Simulation summary

Task: estimate the r2SCAN+rVV10 result for the (001) surface of Ba2Sr2Cu2MgScO5TeSeF (P4/nmm).
Answer: semilocal electron affinity χ = E$_{vac}$ − E$_C$ 0.27 eV and semilocal ionisation potential IP = E$_{vac}$ − E$_V$ 1.91 eV

Q: What does r2SCAN meta-GGA give for Mo3NiSi4 (R3)?
A: The theoretical density is 6.99 g/cc, the cohesive energy per atom is 5.35 eV per atom and the density of states at the Fermi energy is 0.467 per eV per atom.

Q: What does r2SCAN+rVV10 give for NiP$_2$S$_6$Zn (C2, No. 5)?
A: The shear elastic modulus is 24 GPa and the Young's modulus E is 59 GPa.

Q: What does r2SCAN meta-GGA give for c-zirconium(IV) nitride (I$\bar{4}$3d, No. 220)?
A: The E$_{form}$ is -1.75 eV per atom.

Task: estimate the r2SCAN meta-GGA result for AgCsKNbS$_4$ (C2/c, No. 15).
Answer: theoretical density 3.41 g/cc, energy above the convex hull of competing phases -2 meV per atom and cohesive energy per atom 4.03 eV per atom

Task: estimate the r2SCAN meta-GGA result for Sn3VMo3SbO16 (P21/m).
Answer: energy above the convex hull of competing phases 88 meV per atom

Task: estimate the r2SCAN meta-GGA result for the (10-11) surface of TaWN2 (P-6m2).
Answer: surface energy per unit area 2.09 J/m2

Q: What does the study of doping limits (r2SCAN+rVV10, against HSE06's band edges) give for sphalerite zinc selenide?
A: The VBM-referenced Fermi energy at the hole-doping limit is -0.51 eV, the E$_{CBM}$ − E$_{pin}$ for n-type doping is -0.04 eV and the max(n-type doping limit below CBM, p-type doping limit above VBM) is -0.04 eV.

Q: What does r2SCAN meta-GGA give for La$_{12}$Ni$_{16}$Sb$_3$Sn$_{29}$Sr$_4$ (Cmm2, No. 35) (remark: −0.30 eV on another face)?
A: The r²SCAN ΔE$_{ads}$(H) is -0.83 eV.

Q: What does HSE06 hybrid DFT give for B$_3$CaN (P4/mbm, No. 127)?
A: The calculated E$_g$ (direct) is 0.50 eV.

Task: estimate the r2SCAN meta-GGA result for Co$_2$CuHf$_3$InSb$_2$(101) (Imm2, No. 44) (ISPIN = 1) (remark: may be polar).
Answer: surface energy per unit area 1.81 J/m2

Q: What does r2SCAN meta-GGA give for CsIr$_3$La$_3$Si$_{10}$ (Amm2, No. 38)?
A: The E$_{form}$ is -0.76 eV per atom.